Simulation summary

When Zr3SOSe3Te (Cm) is calculated with MACE-MPA-0 (machine-learned potential) (remark: doubtful: it includes the strain energy of another functional's geometry), the ΔE_mix vs. Cm Zr3S2Se3Te and Cm Zr3O2Se3Te is -18.84 meV per atom.